Calculated properties

clean (0001) surface of ruthenium, band of the antisymmetric deformation of CH3 bonded to C (2 modes per cell) at the reacting site after the step EtSH → SEt* + H* (EtSH dissociates at a bond to H), 1.0 nm² per periodic cell / DFT (PBEsol) (remark: such values missed their lab check in r2SCAN+rVV10; the product may have lower forms) / intensity-weighted mean harmonic frequency: 1414 1/cm
β-Si3N4(0001) with 6.0 NH2 and 6.0 NH per nm², band of the bend of CH bonded to two C and Hf (the 5th highest in wavenumber of 5 such; 3 modes per cell) at the reacting site after the step N-H* + HfCp(NMe2)3 → N-Hf(C5H5)(NMe2)2* + HNMe2, 1.5 nm² cell / DFT (PBEsol) (remark: such values missed their lab check in r2SCAN+rVV10; the product may have lower forms) / intensity-weighted mean harmonic frequency: 786 1/cm
bixbyite In2O3, C atom occupying an O lattice site paired with a Zn atom occupying an In lattice site, charge +3, C1 symmetry, local vibrational mode: the 2nd highest of 3 / HSE06 at r2SCAN's lattice (remark: its lab check passed, but had no case like this) / harmonic wavenumber ν̃: 1365 1/cm
gaseous SbH3⁺, doublet, cation of: antimony trihydride / ωB97X-D3(BJ) / vibrational wavenumber in the harmonic approximation (mode 1 out of 6, lowest first): 687 1/cm / vibrational wavenumber in the harmonic approximation (mode 2 out of 6, lowest first): 777 1/cm / vibrational wavenumber in the harmonic approximation (mode 3 out of 6, lowest first): 777 1/cm / vibrational wavenumber in the harmonic approximation (mode 4 out of 6, lowest first): 2103 1/cm / vibrational wavenumber in the harmonic approximation (mode 5 out of 6, lowest first): 2151 1/cm / vibrational wavenumber in the harmonic approximation (mode 6 out of 6, lowest first): 2151 1/cm
monoclinic HfO2 (space group P21/c), interstitial O, charge 0, at a 3-fold site of O, C1 symmetry, local vibrational mode: the only one, mainly a stretch of O-O / PBEsol at r2SCAN's lattice (remark: its lab check passed, but had no case like this) / harmonic wavenumber ν̃: 915 1/cm
alpha-Al2O3 (space group R-3c, #167), C atom occupying an O lattice site, charge 0, C2 symmetry, local vibrational mode: the only one / HSE06 at r2SCAN's lattice (remark: its lab check passed, but had no case like this; may lie within the host's longitudinal optical band) / harmonic wavenumber ν̃: 907 1/cm
OH/H-terminated Ge(100)-(2×1) (one of each per dimer, all OH on the same side of the dimer row), band of the O-H stretch of OH bonded to Ge (2 modes per cell) at the reacting site before the step O-H* + Hf(NMe2)4 → O-Hf(NMe2)3* + HNMe2, 1.3 nm² per periodic cell / DFT (PBEsol) / intensity-weighted mean harmonic frequency: 3655 1/cm
HfSiO4 (space group I41/amd), Y on Hf's site next to interstitial H, charge 0, C1 symmetry, local vibrational mode: the 2nd highest of 4, a bend or wag of H across its bond to O / HSE06 at r2SCAN's lattice / harmonic wavenumber ν̃: 1187 1/cm
GaN(0001), with NH2 on three in four of the top Ga atoms and NH3 on the rest, band of the scissor of NH2 bonded to Ga (the 4th highest in wavenumber of 4 such; 3 modes per cell), 1.0 nm² cell / DFT (PBEsol) (remark: the slab has an unscreened polarization field) / intensity-weighted mean harmonic frequency: 1452 1/cm
AlN(10-10) with 1 ML NH2 atop surface Al and 1 ML H atop surface N (one per site), gain peak (mostly the symmetric N-H stretch of weakly hydrogen-bonded NH2 bonded to Al) in the infrared difference spectrum (after less before, reacting groups only, field normal to the surface, 20 cm-1 line width) of the step N-H* + HfCl4 → N-HfCl3* + HCl, 0.9 nm² per periodic cell / r2SCAN+rVV10 (remark: noisy force constants; the product may have lower forms) / band position (harmonic approximation): 3477 1/cm
gaseous POCl⁻, doublet, anion of: chlorooxophosphorus / ωB97X-D3(BJ) / vibrational wavenumber in the harmonic approximation (mode 1 out of 3, lowest first): 231 1/cm / vibrational wavenumber in the harmonic approximation (mode 2 out of 3, lowest first): 358 1/cm / vibrational wavenumber in the harmonic approximation (mode 3 out of 3, lowest first): 1161 1/cm
sinoite (Si2N2O), N antisite on the O site paired with a N antisite on the O site, charge +2, C1 but nearly Cs symmetry, local vibrational mode: the highest of 2, mainly a stretch of N-N / PBEsol at r2SCAN's lattice (remark: its lab check passed, but had no case like this) / harmonic wavenumber ν̃: 1353 1/cm
clean (2 × 1) Si(001) surface, band of the antisymmetric Si-H stretch of SiH3 bonded to Sn (one mode per cell) at the reacting site after the step SiH4(g) → SiH3* + H* (at the two atoms of one dimer (bare Si and bare Sn)), 2.4 nm² per periodic cell / DFT (PBEsol) (remark: the product may have lower forms) / band position (harmonic approximation): 2165 1/cm
4H-SiC, B atom occupying a C lattice site paired with an interstitial F atom, 4H polytype, charge 0, Cs symmetry, local vibrational mode: the highest of 2, shared by the defect's B and F / HSE06 at r2SCAN's lattice (remark: may lie within the host's longitudinal optical band) / harmonic wavenumber ν̃: 1021 1/cm
(101) surface of α-cristobalite SiO2 with 4.9 Q³ silanols/nm², gain peak (mostly the antisymmetric deformation of CH3 bonded to C) in the infrared difference spectrum (after less before, reacting groups only, field normal to the surface, 20 cm-1 line width) of the step O-H* + Mo(NtBu)2(NMe2)2 → O-Mo(NtBu)2(NMe2)* + HNMe2, 1.6 nm² per periodic cell / r2SCAN+rVV10 (remark: such values missed their lab check in r2SCAN+rVV10; the product may have lower forms) / band position (harmonic approximation): 1482 1/cm
gaseous GaF2Br⁻, doublet, anion of: bromodifluorogallium / ωB97X-D3(BJ) / vibrational wavenumber in the harmonic approximation (mode 1 out of 6, lowest first): 116 1/cm / vibrational wavenumber in the harmonic approximation (mode 2 out of 6, lowest first): 144 1/cm / vibrational wavenumber in the harmonic approximation (mode 3 out of 6, lowest first): 200 1/cm / vibrational wavenumber in the harmonic approximation (mode 4 out of 6, lowest first): 243 1/cm / vibrational wavenumber in the harmonic approximation (mode 5 out of 6, lowest first): 564 1/cm / vibrational wavenumber in the harmonic approximation (mode 6 out of 6, lowest first): 570 1/cm